{"formula": "Mg2GeO4", "sg": "#74", "xc": "PET-OMat-S (machine-learned potential)", "θD from elastic constants [K]": 692.3}
{"formula": "AgSc2AsSe2", "sg": "#119", "xc": "DFT (LDA)", "θD from elastic constants [K]": 133.9}
{"formula": "KLaSnF6", "sg": "#143", "xc": "DFT-PBEsol", "θD from elastic constants [K]": 277.5}
{"formula": "CdBiP", "sg": "I212121", "xc": "DFT-PBEsol", "θD from elastic constants [K]": 173.2}